Q: What does r2SCAN+rVV10 give for an M-phase (P21/c) Hf₀.₅Zr₀.₅O₂ (011) film with 8 layers of metal ions and vacuum on both sides (alternating Hf and Zr planes, 3 H₂O adsorbed per 38 Å² cell on each surface) (remark: not checked against measurements; sensitive to the arrangement of H)?
A: The mean bond length of OH bound to 3 cations (at the face with the higher vacuum level) is 2.29 Å, the mean Bader charge of OH bound to 3 cations (at the face with the higher vacuum level) is -0.71 e, the mean bond length of H2O bound to 1 cation (at the face with the higher vacuum level) is 2.33 Å and the mean Bader charge of H2O bound to 1 cation (at the face with the higher vacuum level) is 0.00 e.

Q: What does r2SCAN+rVV10 give for a free-standing (110) film of 8 cation layers cut from polar orthorhombic (Pca21) ZrO2 (polar axis c, with 3 HCl taken up on each face per 37 Å² cell) (remark: not checked against measurements)?
A: The mean bond length of OH bound to 3 cations (at the surface) is 2.27 Å, the mean Bader charge of OH bound to 3 cations (at the surface) is -0.70 e, the mean bond length of H2O bound to 1 cation (at the surface) is 2.20 Å and the mean Bader charge of H2O bound to 1 cation (at the surface) is -0.01 e.

Task: estimate the r2SCAN+rVV10 result for an unsupported 8-cation-layer slab model of the (011̄2) surface of α-Al₂O₃ (corundum, R3̄c) (orientation given for a 4.8 × 4.8 × 13.0 Å bulk cell, each surface carrying 1 adsorbed HF per 24 Å²) (remark: not checked against measurements).
Answer: mean bond length of OH bound to 3 cations (at the surface) 1.97 Å and mean Bader charge of OH bound to 3 cations (at the surface) -0.86 e

Q: What does r2SCAN+rVV10 give for an unsupported (2̄01) thin film of β-phase (C2/m) Ga₂O₃ with a thickness of 6 cation layers (indexed using lattice parameters 12.2, 3.0 and 5.8 Å, 2×1 simulation cell, 1 NH₃ per 45 Å² added to each of the two surfaces) (remark: not checked against measurements; sensitive to the arrangement of H)?
A: The mean bond length of OH bound to 3 cations (at the face with the higher vacuum level) is 2.07 Å and the mean Bader charge of OH bound to 3 cations (at the face with the higher vacuum level) is -0.66 e.

Q: What does r2SCAN+rVV10 give for a free-standing (10-10) film of 6 cation layers cut from wurtzite (P63mc) ZnO (2×1 cell, with 3 H2O taken up on each face per 34 Å² cell) (remark: not checked against measurements)?
A: The mean bond length of OH bound to 3 cations (at the surface) is 2.01 Å, the mean Bader charge of OH bound to 3 cations (at the surface) is -0.66 e, the mean Bader charge of H2O bound to no cations (at the surface) is 0.00 e, the mean bond length of H2O bound to 1 cation (at the surface) is 2.02 Å and the mean Bader charge of H2O bound to 1 cation (at the surface) is 0.01 e.

Task: estimate the r2SCAN+rVV10 result for a freestanding HfO₂ membrane with (101) faces and 3 cation layers, derived from the tetragonal P42/nmc polymorph (orientation given for a 3.6 × 3.6 × 5.2 Å bulk cell, each surface carrying 4 adsorbed H₂O per 45 Å²) (remark: not checked against measurements; it may have no barrier to the lower form; only metastable).
Answer: mean bond length of OH bound to 3 cations (at the surface) 2.35 Å, mean Bader charge of OH bound to 3 cations (at the surface) -0.71 e, mean bond length of H2O bound to 1 cation (at the surface) 2.42 Å and mean Bader charge of H2O bound to 1 cation (at the surface) -0.02 e

Task: estimate the r2SCAN+rVV10 result for a free-standing (111) film of 5 cation layers cut from cubic (fluorite, Fm-3m) CeO2 (with 7 H2O taken up on each face per 51 Å² cell) (remark: not checked against measurements).
Answer: mean bond length of OH bound to 3 cations (at the surface) 2.47 Å, mean Bader charge of OH bound to 3 cations (at the surface) -0.66 e, mean Bader charge of H2O bound to no cations (at the surface) -0.01 e, mean bond length of H2O bound to 1 cation (at the surface) 2.61 Å and mean Bader charge of H2O bound to 1 cation (at the surface) -0.01 e